Relaxed structures from a DFT study of a Ge dangling bond (backed by three Ge) near the interface of HfO2 on Ge(001)

They can include metastable forms and reference structures, such as a clean host or a free molecule. Learned potentials proposed many of the starting structures, and made any amorphous part.

A reaction's end (ClGe88H4Hf37O86, net moment 1 μB), relaxed in r2SCAN:
216
Lattice="11.3521 0 0 0 11.3521 0 -0.0988 -0.4446 27.7928" pbc="T T T"
Ge 11.017 8.798 0.445
Ge 0.395 2.499 0.476
Ge 8.121 5.476 0.521
Ge 5.852 7.948 0.51
Ge 8.723 0.034 0.603
Ge 2.681 0.065 0.618
Ge 5.103 3.125 0.561
Ge 3.304 5.013 0.715
Ge 9.776 7.015 1.674
Ge 7.075 9.814 1.697
Ge 1.272 9.914 1.945
Ge 4.158 1.42 2.023
Ge 10.071 1.433 2.028
Ge 6.874 4.039 2.022
Ge 1.449 4.115 1.999
Ge 4.188 6.918 1.976
Ge 11.25 5.62 3.172
Ge 8.442 8.408 3.243
Ge 5.641 11.228 3.205
Ge 2.752 8.445 3.275
Ge 8.484 2.764 3.353
Ge 2.715 2.682 3.517
Ge 5.621 5.581 3.456
Ge 11.322 11.275 3.485
Ge 7.067 1.258 4.693
Ge 9.884 4.236 4.734
Ge 1.34 6.984 4.666
Ge 9.843 9.798 4.746
Ge 4.217 9.857 4.701
Ge 4.19 4.138 4.819
Ge 7.058 7.041 4.776
Ge 1.349 1.31 4.94
Ge 5.664 2.702 6.141
Ge 2.758 5.593 6.143
Ge 11.301 8.39 6.127
Ge 11.265 2.795 6.22
Ge 8.476 5.631 6.186
Ge 5.617 8.447 6.165
Ge 2.836 11.235 6.225
Ge 8.454 11.236 6.159
Ge 4.267 1.324 7.615
Ge 9.848 1.329 7.591
Ge 1.383 4.199 7.608
Ge 7.059 4.155 7.558
Ge 4.176 7.01 7.561
Ge 9.909 7.018 7.616
Ge 1.37 9.793 7.567
Ge 7.054 9.847 7.599
Ge 5.672 -0.095 9.034
Ge 11.305 -0.113 8.96
Ge 2.833 2.77 8.995
Ge 8.472 2.776 9.013
Ge -0.027 5.601 9.029
Ge 5.608 5.574 8.952
Ge 2.765 8.395 9.01
Ge 8.503 8.464 9.023
Ge 1.386 1.313 10.334
Ge 7.046 6.999 10.337
Ge 7.089 1.348 10.434
Ge 9.943 4.159 10.434
Ge 4.208 9.819 10.378
Ge 4.221 4.2 10.457
Ge 1.344 7.022 10.485
Ge 9.933 9.873 10.492
Ge 2.793 -0.087 11.744
Ge 0.022 2.679 11.817
Ge 5.67 2.755 11.838
Ge 8.512 5.654 11.753
Ge 5.611 8.372 11.76
Ge 8.564 0.02 11.887
Ge 2.728 5.57 11.884
Ge -0.012 8.458 11.977
Ge 7.038 9.899 13.068
Ge 4.154 1.351 13.169
Ge 7.276 4.08 13.155
Ge 4.18 6.972 13.245
Ge 1.317 4.138 13.309
Ge 9.886 6.986 13.346
Ge 1.485 9.922 13.329
Ge 10.039 1.342 13.419
Ge 5.883 5.633 14.308
Ge 5.503 -0.186 14.442
Ge 10.812 5.093 14.549
Ge 8.185 8.351 14.528
Ge 9.128 3.283 14.621
Ge 3.183 8.739 14.635
Ge 2.631 2.546 14.673
O 6.755 7.215 14.71
Ge 0.28 0.085 14.879
O 4.388 9.991 15.258
O 1.493 1.34 15.523
H 6.319 0.484 15.564
O 5.838 5.195 16.03
H 11.26 5.36 15.972
O 3.538 2.842 16.127
O 2.575 8.462 16.236
O 8.005 8.802 16.244
O 8.748 3.003 16.341
O 10.91 10.777 16.308
O 3.004 5.638 16.361
O 8.463 5.931 16.674
Hf 6.579 7.109 16.855
O -0.007 7.923 17.048
O 4.953 8.051 17.223
O 4.335 0.531 17.335
Hf 1.842 6.906 17.434
O 8.077 0.507 17.478
O 5.79 3.023 17.508
Hf 7.507 4.18 17.47
Hf 3.997 4.41 17.544
O 2.093 10.657 17.547
Hf 4.02 9.798 17.586
Hf 2.441 1.33 17.678
O 0.264 5.662 17.933
Hf 6.208 1.099 17.959
Hf 0.263 9.727 18.013
O 2.213 3.344 18.114
Hf 8.173 9.824 18.124
Hf 9.832 6.739 18.216
O 6.12 10.275 18.196
O 5.845 5.619 18.372
O 0.519 1.213 18.544
Hf 9.744 1.568 18.478
O 7.626 7.708 18.517
O 9.886 10.898 18.76
O 2.818 5.688 18.899
O 1.915 8.35 18.888
O 9.88 8.628 18.933
O 8.055 2.72 18.981
O 10.479 3.481 18.957
O 8.335 5.261 18.966
Hf 0.915 4.288 19.293
O 3.99 9.905 19.61
O 2.906 1.143 19.728
O 5.78 0.972 19.872
O 4.263 3.771 19.864
Hf 6.794 6.446 19.93
O 0.573 10.212 20.057
O 7.8 10.157 20.1
O 10.26 6.103 20.19
Hf 9.087 4.033 20.454
O 5.984 8.17 20.517
Hf 1.017 0.872 20.611
O 10.136 1.362 20.559
Hf 5.807 10.245 20.597
Hf 2.447 9.103 20.747
O 1.276 2.879 20.82
Hf 4.444 2.097 20.877
Hf 3.421 5.438 20.856
Hf 9.682 10.313 20.86
O 1.271 5.446 21.024
O 7.879 5.456 21.329
O 3.375 7.372 21.326
O 5.388 5.785 21.472
O 10.477 3.88 21.918
O 9.561 8.537 21.893
O 8.079 3.013 22.016
Hf 10.996 6.736 21.953
O 2.053 10.855 21.968
O 0.926 8.317 22.12
O 4.213 9.567 22.082
O 8.416 0.157 22.191
O 10.923 -0.163 22.336
O 5.482 0.327 22.254
Hf 5.185 7.777 22.405
O 3.23 1.748 22.459
O 5.36 3.155 22.494
O 3.072 4.392 22.543
Hf 1.05 3.872 22.629
Hf 9.72 1.841 22.69
Hf 6.802 4.501 22.735
O 6.769 9.277 22.712
Hf 3.677 -0.09 23.256
O 0.371 2.045 23.418
O 9.546 6.405 23.365
O 6.772 6.739 23.37
Hf 0.637 9.873 23.433
O 0.648 5.687 23.526
Hf 7.053 -0.104 23.62
Hf 8.403 8.18 23.638
Hf 3.909 3.215 23.99
O 4.585 7.524 24.324
O 2.496 9.868 24.282
O 9.512 3.34 24.429
O 10.397 9.017 24.413
O 9.175 0.866 24.473
O 6.714 1.649 24.677
O 1.912 3.666 24.676
O 7.347 4.58 24.684
O 4.845 4.753 24.838
O 5.076 10.521 24.755
O 3.183 1.374 24.906
O 8.019 9.867 24.856
O 0.311 -0.131 25.104
Hf 9.322 5.341 25.072
Hf 1.192 1.709 25.265
Hf 6.074 6.318 25.3
Hf 1.39 5.643 25.474
O 8.127 7 25.464
H 5.103 -0.277 25.557
Hf 8.263 2.354 25.639
Hf 3.537 8.745 25.611
Hf 9.773 10.593 25.57
O 2.07 7.479 25.687
O 10.945 5.664 26.172
O 11.249 2.519 26.623
O 5.16 7.783 26.667
O 8.825 0.635 26.923
O 8.563 4.079 26.92
H 0.236 7.965 26.932
O 2.499 4.976 26.988
O 3.276 9.949 27.193
Cl 6.033 0.501 27.483
O 1.555 0.888 27.571
O 6.673 6.054 27.586
O 9.829 9.728 27.56

A reaction's end (ClGe88H4Hf37O86, net moment 1 μB), relaxed in r2SCAN under constraints:
216
Lattice="11.3521 0 0 0 11.3521 0 -0.0988 -0.4446 27.7928" pbc="T T T"
Ge 10.951 8.834 0.418
Ge 8.566 0.06 0.548
Ge 0.359 2.486 0.469
Ge 8.131 5.493 0.519
Ge 5.865 7.958 0.517
Ge 2.657 0.057 0.609
Ge 5.047 3.255 0.643
Ge 3.256 5.05 0.751
Ge 9.782 7.014 1.682
Ge 7.127 9.741 1.774
Ge 1.237 9.911 1.927
Ge 4.2 1.382 1.965
Ge 9.996 1.41 1.982
Ge 1.429 4.078 2.004
Ge 6.89 4.075 2.039
Ge 4.193 6.937 1.98
Ge 11.255 5.609 3.173
Ge 5.657 11.193 3.205
Ge 8.456 8.345 3.303
Ge 2.728 8.444 3.266
Ge 8.474 2.757 3.356
Ge 2.745 2.649 3.484
Ge 5.61 5.594 3.473
Ge 11.279 11.276 3.455
Ge 7.058 1.247 4.695
Ge 9.877 4.231 4.733
Ge 1.335 6.977 4.669
Ge 4.203 9.851 4.696
Ge 4.185 4.122 4.812
Ge 7.055 7.013 4.82
Ge 9.846 9.785 4.756
Ge 1.34 1.295 4.904
Ge 5.659 2.691 6.142
Ge 2.756 5.58 6.138
Ge 11.303 8.383 6.136
Ge 11.27 2.785 6.203
Ge 8.475 5.604 6.211
Ge 5.606 8.444 6.171
Ge 2.818 11.225 6.214
Ge 8.451 11.228 6.16
Ge 4.254 1.313 7.607
Ge 9.853 1.319 7.584
Ge 7.055 4.131 7.572
Ge 1.377 4.19 7.604
Ge 4.173 6.997 7.561
Ge 9.907 7.011 7.622
Ge 1.37 9.783 7.573
Ge 7.049 9.843 7.601
Ge 5.664 -0.1 9.032
Ge 11.304 -0.122 8.96
Ge 2.828 2.762 8.992
Ge 8.477 2.759 9.016
Ge -0.029 5.593 9.031
Ge 5.607 5.563 8.954
Ge 2.766 8.384 9.013
Ge 8.498 8.457 9.025
Ge 1.383 1.306 10.334
Ge 7.044 6.99 10.339
Ge 7.087 1.337 10.434
Ge 9.941 4.15 10.435
Ge 4.207 9.81 10.379
Ge 4.218 4.191 10.457
Ge 1.343 7.014 10.487
Ge 9.931 9.866 10.493
Ge 2.791 -0.093 11.743
Ge 0.02 2.672 11.819
Ge 5.671 2.749 11.837
Ge 8.51 5.646 11.755
Ge 5.61 8.366 11.761
Ge 8.563 0.013 11.889
Ge 2.727 5.563 11.886
Ge -0.013 8.452 11.977
Ge 7.037 9.892 13.067
Ge 4.154 1.345 13.167
Ge 7.273 4.074 13.16
Ge 4.178 6.967 13.246
Ge 1.317 4.132 13.31
Ge 9.886 6.98 13.346
Ge 1.484 9.918 13.329
Ge 10.037 1.337 13.42
Ge 5.881 5.629 14.311
Ge 5.505 -0.19 14.44
Ge 8.185 8.345 14.527
Ge 9.128 3.279 14.625
Ge 10.812 5.088 14.551
Ge 3.184 8.738 14.635
Ge 2.633 2.543 14.672
O 6.753 7.212 14.711
Ge 0.281 0.084 14.879
O 4.392 9.988 15.257
O 1.495 1.339 15.521
H 6.322 0.483 15.559
O 5.837 5.196 16.034
H 11.26 5.357 15.975
O 3.539 2.843 16.126
O 2.577 8.465 16.236
O 8.007 8.801 16.241
O 8.755 3.002 16.348
O 10.91 10.779 16.309
O 3.007 5.64 16.361
O 8.464 5.932 16.673
Hf 6.58 7.11 16.857
O 0 7.926 17.047
O 4.951 8.049 17.227
O 4.337 0.533 17.331
Hf 1.848 6.91 17.436
O 8.079 0.513 17.476
O 5.793 3.025 17.508
Hf 7.511 4.183 17.473
Hf 4.001 4.414 17.544
O 2.096 10.661 17.547
Hf 4.022 9.799 17.588
Hf 2.444 1.334 17.676
O 0.27 5.666 17.932
Hf 6.208 1.098 17.956
Hf 0.266 9.731 18.014
O 2.219 3.348 18.114
Hf 8.177 9.829 18.119
Hf 9.837 6.744 18.214
O 6.123 10.277 18.186
O 5.851 5.621 18.375
O 0.523 1.219 18.54
Hf 9.747 1.576 18.472
O 7.628 7.713 18.515
O 9.887 10.907 18.761
O 2.823 5.692 18.899
O 1.922 8.355 18.889
O 9.882 8.634 18.923
O 8.061 2.727 18.984
O 10.484 3.489 18.955
O 8.34 5.267 18.966
Hf 0.921 4.293 19.294
O 3.997 9.91 19.613
O 2.911 1.148 19.726
O 5.783 0.974 19.87
O 4.27 3.776 19.866
Hf 6.8 6.452 19.931
O 0.577 10.218 20.056
O 7.8 10.157 20.093
O 10.266 6.115 20.188
Hf 9.092 4.04 20.453
O 5.988 8.175 20.519
Hf 1.022 0.877 20.607
O 10.14 1.373 20.554
Hf 5.813 10.251 20.602
Hf 2.451 9.11 20.748
O 1.283 2.885 20.82
Hf 4.45 2.101 20.878
Hf 3.428 5.445 20.857
Hf 9.679 10.327 20.859
O 1.278 5.453 21.026
O 7.885 5.464 21.33
O 3.381 7.378 21.329
O 5.394 5.792 21.475
O 10.486 3.89 21.91
O 9.566 8.551 21.892
O 8.085 3.022 22.021
Hf 11.003 6.745 21.951
O 2.056 10.864 21.966
O 0.93 8.326 22.123
O 4.217 9.574 22.085
O 8.413 0.167 22.175
O 10.925 -0.148 22.332
O 5.484 0.339 22.254
Hf 5.192 7.785 22.408
O 3.237 1.758 22.461
O 5.371 3.16 22.495
O 3.081 4.399 22.544
Hf 1.059 3.881 22.628
Hf 9.732 1.852 22.677
Hf 6.807 4.513 22.738
O 6.774 9.29 22.71
Hf 3.678 -0.084 23.256
O 0.38 2.056 23.415
O 9.553 6.423 23.364
O 6.78 6.748 23.373
Hf 0.634 9.885 23.433
O 0.65 5.693 23.531
Hf 7.06 -0.084 23.62
Hf 8.41 8.198 23.639
Hf 3.92 3.22 23.99
O 4.592 7.524 24.328
O 2.493 9.873 24.281
O 9.153 0.886 24.442
O 9.537 3.361 24.424
O 10.394 9.039 24.414
O 6.695 1.644 24.725
O 1.924 3.675 24.674
O 7.365 4.582 24.686
O 5.077 10.516 24.742
O 4.864 4.757 24.834
O 3.191 1.381 24.91
O 8.02 9.887 24.852
O 0.308 -0.11 25.099
Hf 9.339 5.356 25.067
Hf 1.2 1.723 25.264
Hf 6.084 6.328 25.305
H 5.119 -0.293 25.548
Hf 1.397 5.647 25.478
O 8.133 7.01 25.466
Hf 8.271 2.385 25.625
Hf 3.54 8.749 25.607
Hf 9.767 10.629 25.568
O 2.075 7.481 25.692
O 10.955 5.678 26.179
O -0.085 2.549 26.617
O 5.169 7.796 26.675
O 8.855 0.707 26.9
O 8.575 4.093 26.924
H 0.16 7.992 26.902
O 2.517 4.976 26.988
O 3.255 9.953 27.178
O 9.754 9.754 27.535
Cl 6.171 0.102 27.553
O 1.533 0.884 27.573
O 6.672 6.054 27.587

A reaction's end (ClGe88H4Hf37O86, net moment 1 μB), relaxed in r2SCAN:
216
Lattice="11.3521 0 0 0 11.3521 0 -0.0988 -0.4446 27.7928" pbc="T T T"
Ge 11.186 8.763 0.407
Ge 0.322 2.385 0.507
Ge 5.913 7.941 0.512
Ge 3.291 5.007 0.598
Ge 8.216 5.531 0.559
Ge 2.652 0.012 0.658
Ge 8.223 0.448 0.723
Ge 5.123 3.254 0.815
H 7.036 1.414 1.008
Ge 9.889 7.048 1.672
Ge 7.153 9.781 1.689
Ge 1.443 4.084 1.896
Ge 4.205 6.9 1.914
Ge 4.212 1.32 1.98
Ge 10.021 1.335 2.037
Ge 1.31 9.858 2.016
Ge 7.011 4.119 2.102
Ge 11.306 5.606 3.153
Ge 8.527 8.414 3.226
Ge 5.7 11.167 3.215
Ge 2.804 8.407 3.289
Ge 2.779 2.695 3.427
Ge 8.561 2.752 3.41
Ge 5.637 5.617 3.458
Ge -0.013 11.249 3.485
Ge 7.084 1.259 4.691
Ge 9.942 4.256 4.745
Ge 1.372 6.965 4.666
Ge 4.251 9.836 4.706
Ge 4.212 4.141 4.792
Ge 7.098 7.077 4.753
Ge 9.872 9.8 4.763
Ge 1.391 1.329 4.872
Ge 5.677 2.704 6.13
Ge 2.782 5.583 6.143
Ge 11.327 8.381 6.127
Ge 11.323 2.805 6.206
Ge 8.506 5.65 6.175
Ge 5.661 8.458 6.178
Ge 2.855 11.242 6.197
Ge 8.474 11.243 6.163
Ge 7.076 4.168 7.531
Ge 4.207 7.007 7.542
Ge 1.39 9.804 7.545
Ge 4.28 1.329 7.6
Ge 9.885 1.339 7.562
Ge 1.409 4.207 7.616
Ge 9.925 7.032 7.617
Ge 7.085 9.86 7.609
Ge -0.031 -0.109 8.954
Ge 5.694 -0.077 9.037
Ge 2.851 2.772 9.004
Ge 8.496 2.787 8.989
Ge -0.014 5.614 9.038
Ge 5.632 5.581 8.954
Ge 2.788 8.401 8.993
Ge 8.523 8.475 9.044
Ge 1.39 1.32 10.322
Ge 7.058 7.01 10.342
Ge 7.121 1.366 10.424
Ge 9.938 4.173 10.416
Ge 4.23 9.822 10.352
Ge 4.239 4.212 10.45
Ge 1.363 7.045 10.477
Ge 9.951 9.89 10.495
Ge 2.801 -0.093 11.729
Ge 0.012 2.693 11.805
Ge 5.685 2.764 11.836
Ge 8.513 5.662 11.776
Ge 5.618 8.393 11.777
Ge 8.589 0.039 11.913
Ge 2.734 5.581 11.889
Ge 0.004 8.482 11.992
Ge 4.149 1.358 13.123
Ge 7.043 9.925 13.077
Ge 7.264 4.092 13.165
Ge 4.17 7 13.245
Ge 1.303 4.142 13.277
Ge 9.898 7.005 13.349
Ge 1.489 9.961 13.331
Ge 10.065 1.378 13.439
Ge 5.866 5.659 14.321
Ge 5.493 -0.148 14.437
Ge 8.19 8.369 14.544
Ge 2.671 2.597 14.636
Ge 9.119 3.321 14.645
Ge 10.829 5.116 14.559
O 6.774 7.226 14.704
Ge 3.168 8.757 14.661
Ge 0.37 0.174 14.938
O 4.365 10.037 15.233
H 6.29 0.529 15.564
O 1.601 1.407 15.573
O 3.836 3.246 15.702
O 5.808 5.265 16.038
H 11.28 5.383 15.985
O 2.534 8.528 16.25
O 8.714 3.037 16.338
O 2.962 5.777 16.284
O 8.028 8.825 16.251
O 10.965 10.82 16.313
O 8.438 5.942 16.686
Hf 6.581 7.139 16.875
O 11.282 7.958 17.076
O 4.946 8.1 17.156
O 4.268 0.623 17.358
Hf 4.017 4.497 17.375
Hf 1.79 6.941 17.447
O 8.042 0.561 17.511
O 5.774 3.068 17.487
Hf 7.491 4.195 17.513
Hf 4.033 9.848 17.56
O 2.064 10.634 17.606
O 2.308 3.304 17.884
O 0.238 5.656 17.905
Hf 2.348 1.246 17.983
Hf 6.165 1.154 17.985
Hf 0.226 9.757 18.069
Hf 8.133 9.883 18.137
O 6.086 10.323 18.117
Hf 9.797 6.793 18.217
O 5.823 5.659 18.369
O 7.61 7.742 18.529
O 0.436 1.314 18.634
Hf 9.687 1.6 18.599
O 2.824 5.652 18.808
O 9.861 10.929 18.76
O 1.815 8.343 18.934
O 7.998 2.758 19.012
O 10.441 3.535 18.994
O 8.291 5.289 19.002
O 9.847 8.687 19
Hf 0.977 4.208 19.154
O 3.97 9.877 19.572
O 5.734 0.953 19.884
O 2.821 1.079 19.919
O 4.215 3.718 19.913
Hf 6.77 6.453 19.965
O 10.187 6.239 20.116
O 7.746 10.204 20.103
O 0.55 10.306 20.09
Hf 9.108 4.134 20.51
O 5.978 8.18 20.546
Hf 5.726 10.246 20.62
O 10.016 1.377 20.677
O 1.193 2.918 20.749
Hf 3.392 5.422 20.8
Hf 2.403 9.113 20.771
O 1.285 5.429 20.869
Hf 9.655 10.161 20.859
Hf 0.865 0.9 20.953
Hf 4.437 2.076 20.963
O 3.345 7.363 21.291
O 7.818 5.463 21.382
O 5.348 5.775 21.477
O 10.48 4.463 21.927
Hf 10.919 6.674 21.925
O 9.469 8.436 21.88
O 0.869 8.287 22.043
O 4.174 9.554 22.041
O 8.152 3.062 22.054
O 1.974 10.829 22.087
O 8.352 -0.082 22.35
O 5.398 0.318 22.269
O 10.837 -0.344 22.361
Hf 5.124 7.74 22.414
O 3.17 1.763 22.489
Hf 0.957 3.954 22.527
O 3.013 4.402 22.518
O 5.335 3.076 22.588
Hf 9.376 1.553 22.769
Hf 6.75 4.48 22.822
O 6.718 9.19 22.784
O 0.27 1.964 22.977
Hf 3.6 -0.115 23.376
O 6.763 6.692 23.387
O 0.803 5.841 23.483
O 9.571 6.452 23.456
Hf 0.63 9.736 23.475
Hf 8.394 8.178 23.692
Hf 6.775 -0.311 23.762
Hf 3.723 3.211 23.977
O 2.528 9.67 24.232
O 7.527 1.554 24.301
O 4.616 7.51 24.353
O 10.361 8.934 24.442
O 9.815 3.48 24.527
O 1.668 3.62 24.562
O 4.912 4.745 24.63
O 9.911 1.002 24.742
O 7.459 4.555 24.719
O 5.008 10.538 24.716
O 2.806 1.322 24.835
O 8.07 9.91 24.905
Hf 0.755 1.667 24.991
Hf 9.38 5.415 25.139
O 0.481 -0.37 25.173
Hf 6.088 6.289 25.286
Hf 1.465 5.69 25.394
O 8.096 7.033 25.51
Hf 3.668 8.821 25.634
Hf 8.671 2.387 25.72
Hf 9.866 10.473 25.706
O 2.25 7.44 25.827
O 11.063 5.732 26.183
Cl 5.731 2.274 26.555
O 11.013 2.324 26.677
O 2.728 4.738 26.742
O 5.273 7.797 26.669
O 8.623 0.524 26.884
O 8.716 4.143 26.994
H 0.642 7.792 27.101
O 3.349 9.934 27.279
O 10.079 9.615 27.526
O 6.706 6.012 27.644
O 1.479 0.8 27.706

A reaction's end (ClGe88H3Hf37O86), relaxed in r2SCAN:
215
Lattice="11.3521 0 0 0 11.3521 0 -0.0988 -0.4446 27.7928" pbc="T T T"
Ge 0.345 2.415 0.492
Ge 8.191 5.52 0.548
Ge 5.893 7.938 0.497
Ge 11.123 8.757 0.476
Ge 2.662 0.024 0.636
Ge 3.292 5.018 0.595
Ge 8.796 11.298 0.647
Ge 5.116 3.248 0.804
Ge 9.836 7.027 1.707
Ge 7.098 9.788 1.707
Ge 1.453 4.098 1.903
Ge 4.207 6.895 1.922
Ge 4.199 1.332 1.982
Ge 1.319 9.878 2.006
Ge 10.08 1.386 2.077
Ge 6.993 4.11 2.094
Ge 11.301 5.601 3.166
Ge 5.69 11.203 3.223
Ge 2.791 8.394 3.286
Ge 8.492 8.424 3.256
Ge 2.773 2.697 3.441
Ge 8.517 2.727 3.399
Ge 5.634 5.607 3.468
Ge 0.011 11.256 3.52
Ge 7.08 1.248 4.723
Ge 9.933 4.226 4.734
Ge 1.365 6.962 4.681
Ge 4.249 9.828 4.7
Ge 4.21 4.136 4.808
Ge 7.088 7.06 4.776
Ge 9.873 9.8 4.776
Ge 1.415 1.327 4.907
Ge 5.67 2.701 6.146
Ge 11.324 8.377 6.137
Ge 11.32 2.793 6.213
Ge 2.78 5.578 6.151
Ge 8.506 5.629 6.173
Ge 5.652 8.45 6.182
Ge 2.871 11.233 6.212
Ge 8.477 11.233 6.181
Ge 7.075 4.16 7.547
Ge 4.286 1.32 7.624
Ge 9.882 1.335 7.583
Ge 1.405 4.201 7.626
Ge 4.199 7.004 7.557
Ge 9.924 7.017 7.624
Ge 1.391 9.799 7.558
Ge 7.078 9.85 7.622
Ge -0.03 -0.114 8.956
Ge 5.695 -0.088 9.049
Ge 2.848 2.766 9.006
Ge 8.492 2.782 8.995
Ge -0.015 5.607 9.04
Ge 5.627 5.576 8.954
Ge 2.783 8.395 8.998
Ge 8.52 8.462 9.04
Ge 1.388 1.315 10.334
Ge 7.117 1.364 10.44
Ge 9.937 4.168 10.429
Ge 7.052 7.003 10.351
Ge 4.22 9.816 10.367
Ge 4.237 4.207 10.46
Ge 1.356 7.042 10.488
Ge 9.947 9.884 10.5
Ge 2.797 -0.097 11.723
Ge 0.009 2.69 11.8
Ge 5.683 2.761 11.84
Ge 8.51 5.655 11.766
Ge 5.613 8.383 11.769
Ge 8.591 0.038 11.907
Ge 2.727 5.576 11.88
Ge -0.004 8.479 11.99
Ge 4.137 1.354 13.13
Ge 7.043 9.918 13.07
Ge 7.269 4.089 13.178
Ge 4.168 6.984 13.247
Ge 1.303 4.135 13.28
Ge 9.886 7.001 13.349
Ge 1.487 9.96 13.34
Ge 10.07 1.372 13.446
Ge 5.867 5.654 14.308
Ge 5.489 -0.159 14.419
Ge 10.82 5.107 14.54
Ge 8.184 8.367 14.534
Ge 2.665 2.594 14.629
Ge 9.127 3.307 14.645
Ge 3.163 8.747 14.633
O 6.753 7.236 14.703
Ge 0.358 0.171 14.926
O 4.367 10.021 15.228
H 6.283 0.512 15.557
O 1.588 1.41 15.584
O 3.82 3.226 15.724
O 5.803 5.264 16.034
H 11.273 5.38 15.963
O 2.531 8.528 16.235
O 8.011 8.83 16.248
O 2.948 5.775 16.272
O 10.941 10.849 16.321
O 8.743 3.033 16.36
O 8.427 5.948 16.676
Hf 6.566 7.144 16.859
O 11.263 7.967 17.057
O 4.928 8.089 17.175
O 4.246 0.611 17.331
Hf 4.006 4.5 17.359
Hf 1.775 6.946 17.424
O 8.016 0.561 17.494
O 5.776 3.068 17.482
Hf 7.489 4.2 17.492
Hf 4 9.838 17.52
O 2.041 10.633 17.592
Hf 6.133 1.148 17.946
Hf 2.327 1.252 17.937
O 2.289 3.312 17.886
O 0.223 5.67 17.902
Hf 0.201 9.767 18.048
Hf 8.116 9.887 18.127
O 6.064 10.312 18.144
Hf 9.784 6.802 18.198
O 5.81 5.659 18.365
O 7.601 7.744 18.52
O 0.428 1.307 18.64
Hf 9.671 1.614 18.555
O 2.805 5.661 18.8
O 9.834 10.947 18.764
O 1.793 8.342 18.916
O 8.008 2.768 19.016
O 10.442 3.538 18.979
O 8.283 5.292 18.985
O 9.832 8.698 18.987
Hf 0.97 4.226 19.145
O 3.936 9.882 19.541
O 5.715 0.973 19.852
O 2.812 1.094 19.888
O 4.203 3.735 19.905
Hf 6.759 6.459 19.944
O 10.173 6.239 20.105
O 7.733 10.207 20.102
O 0.532 10.306 20.075
Hf 9.1 4.134 20.483
O 5.964 8.188 20.53
Hf 5.704 10.254 20.556
O 10.018 1.402 20.672
O 1.19 2.931 20.744
Hf 2.389 9.118 20.734
Hf 3.379 5.436 20.787
Hf 9.642 10.176 20.847
Hf 0.858 0.911 20.91
Hf 4.418 2.085 20.934
O 1.271 5.443 20.872
O 3.335 7.377 21.275
O 7.809 5.467 21.362
O 5.336 5.785 21.47
O 10.467 4.454 21.921
Hf 10.905 6.671 21.909
O 9.463 8.446 21.877
O 8.133 3.069 22.047
O 0.859 8.282 22.024
O 4.17 9.571 22.01
O 1.964 10.833 22.059
O 5.397 0.327 22.236
O 8.348 -0.048 22.342
O 10.83 -0.342 22.353
Hf 5.115 7.757 22.394
O 3.164 1.763 22.474
Hf 0.949 3.962 22.519
O 3.002 4.415 22.513
O 5.321 3.091 22.577
Hf 9.38 1.589 22.744
Hf 6.742 4.491 22.795
O 6.716 9.187 22.785
O 0.262 1.973 22.984
Hf 3.601 -0.116 23.337
O 9.55 6.445 23.441
O 6.745 6.701 23.373
Hf 0.639 9.732 23.433
O 0.784 5.846 23.483
Hf 6.761 -0.296 23.724
Hf 8.376 8.172 23.671
Hf 3.716 3.221 23.96
O 2.526 9.673 24.204
O 7.497 1.548 24.345
O 4.588 7.506 24.335
O 10.37 8.929 24.438
O 9.757 3.459 24.522
O 1.655 3.628 24.561
O 9.887 0.985 24.727
O 7.421 4.586 24.703
O 4.871 4.741 24.669
O 5 10.545 24.686
O 2.805 1.332 24.825
O 8.079 9.927 24.873
Hf 0.779 1.672 24.977
Hf 9.351 5.41 25.124
O 0.482 -0.371 25.152
Hf 6.068 6.288 25.269
Hf 1.443 5.704 25.394
O 8.087 7.043 25.502
Hf 3.647 8.819 25.615
Hf 9.866 10.498 25.611
Hf 8.665 2.357 25.747
O 2.207 7.466 25.839
O 11.036 5.734 26.174
Cl 5.78 2.196 26.597
O 10.999 2.308 26.664
O 5.255 7.797 26.656
O 2.69 4.755 26.753
O 8.631 0.482 26.955
O 8.695 4.138 26.982
H 0.378 7.951 26.974
O 3.356 9.951 27.255
O 6.695 6.017 27.632
O 9.92 9.686 27.614
O 1.474 0.801 27.684
